BN in Fmm2, No. 42 | HSE06@PBE | theoretical energy gap: 4.61 eV; vs experiment: BN (hexagonal, P63/mmc): band gap = 6.0 eV
Si4Ge3C in P-43m, neutral Si-on-C antisite, 32-atom cell, from the pure elements | MACE-MPA-0 (machine-learned potential) | defect formation enthalpy ΔH_f: -1.01 eV